DFT results

triclinic CaTlSbBr$_3$Cl$_3$ (P1) by LDA (remark: doubtful: it includes the strain energy of another functional's geometry) -> CaTlSbCl$_6$–CaTlSbBr$_6$ mixing energy (P312 endmembers as reference) -1.008 meV atom⁻¹
triclinic CaTlSbBr$_5$Cl (P1) by LDA (remark: doubtful: it includes the strain energy of another functional's geometry) -> CaTlSbCl$_6$–CaTlSbBr$_6$ mixing energy (P312 endmembers as reference) -0.084 meV atom⁻¹